Calculated properties

Q: What does r²SCAN+rVV10 give for a-SnO2-SiO2-GeO2 (molar ratio 50:30:20) (remark: a learned potential made the glass; this method failed its lab check; its conductivities tend to be low)?
A: The Allen–Feldman (AF) thermal conductivity at room temperature is 0.612 W m⁻¹ K⁻¹ and the thermal diffusivity at room temperature is 0.285 mm²/s.

Q: What does r²SCAN+rVV10 give for a-Ag15As15Sb20Se50 (at.%) (remark: a learned potential made the glass; this method failed its lab check; its conductivities tend to be low)?
A: The Allen–Feldman (AF) thermal conductivity at room temperature is 0.175 W m⁻¹ K⁻¹ and the thermal diffusivity at room temperature is 0.119 mm²/s.

Task: estimate the r²SCAN+rVV10 result for a-SiO2–Al2O3–HfO2 (47.3 mol% SiO2, 18.3 mol% Al2O3, 34.3 mol% HfO2) (remark: a learned potential made the glass; this method failed its lab check; its conductivities tend to be low).
Answer: Allen–Feldman (AF) thermal conductivity at room temperature 0.732 W m⁻¹ K⁻¹ and thermal diffusivity at room temperature 0.345 mm²/s

Task: estimate the r²SCAN+rVV10 result for a-Ta2O5–SiO2–HfO2 (34.2 mol% Ta2O5, 47 mol% SiO2, 18.8 mol% HfO2) (remark: a learned potential made the glass; the cells have voids; this method failed its lab check; its conductivities tend to be low).
Answer: Allen–Feldman (AF) thermal conductivity at room temperature 0.597 W m⁻¹ K⁻¹ and thermal diffusivity at room temperature 0.303 mm²/s

Q: What does r²SCAN+rVV10 give for amorphous Hf70Ta30 oxide (remark: a learned potential made the glass; this method failed its lab check; its conductivities tend to be low)?
A: The Allen–Feldman (AF) thermal conductivity at room temperature is 0.796 W m⁻¹ K⁻¹ and the thermal diffusivity at room temperature is 0.326 mm²/s.

Q: What does r²SCAN+rVV10 give for a-Hf0.93Al0.07O1.17N0.53 (remark: a learned potential made the glass; this method failed its lab check; its conductivities tend to be low)?
A: The Allen–Feldman (AF) thermal conductivity at room temperature is 0.836 W m⁻¹ K⁻¹ and the thermal diffusivity at room temperature is 0.332 mm²/s.

Q: What does r²SCAN+rVV10 give for a-Si0.68Ca0.32O1.26N0.28 (remark: a learned potential made the glass; this method failed its lab check; its conductivities tend to be low)?
A: The Allen–Feldman (AF) thermal conductivity at room temperature is 0.871 W m⁻¹ K⁻¹ and the thermal diffusivity at room temperature is 0.441 mm²/s.

Task: estimate the r²SCAN+rVV10 result for amorphous Si77Al15Na8 oxide (remark: a learned potential made the glass; the cells have voids; this method failed its lab check; its conductivities tend to be low).
Answer: Allen–Feldman (AF) thermal conductivity at room temperature 0.871 W m⁻¹ K⁻¹ and thermal diffusivity at room temperature 0.502 mm²/s

Q: What does r²SCAN+rVV10 give for amorphous Zn56Ge24In20 oxide (remark: a learned potential made the glass; this method failed its lab check; its conductivities tend to be low)?
A: The Allen–Feldman (AF) thermal conductivity at room temperature is 0.691 W m⁻¹ K⁻¹ and the thermal diffusivity at room temperature is 0.273 mm²/s.

Task: estimate the r²SCAN+rVV10 result for a-SiO2–Al2O3–CaO (64.7 mol% SiO2, 19.8 mol% Al2O3, 15.6 mol% CaO) (remark: a learned potential made the glass; the cells have voids; this method failed its lab check; its conductivities tend to be low).
Answer: Allen–Feldman (AF) thermal conductivity at room temperature 0.910 W m⁻¹ K⁻¹ and thermal diffusivity at room temperature 0.484 mm²/s

Task: estimate the r²SCAN+rVV10 result for a-HfO2-SiO2-ZrO2 (molar ratio 46:36:18) (remark: a learned potential made the glass; this method failed its lab check; its conductivities tend to be low).
Answer: Allen–Feldman (AF) thermal conductivity at room temperature 0.684 W m⁻¹ K⁻¹ and thermal diffusivity at room temperature 0.304 mm²/s

Q: What does r²SCAN+rVV10 give for amorphous Ge24Ga12Se64 (remark: a learned potential made the glass; this method failed its lab check; its conductivities tend to be low)?
A: The Allen–Feldman (AF) thermal conductivity at room temperature is 0.176 W m⁻¹ K⁻¹ and the thermal diffusivity at room temperature is 0.130 mm²/s.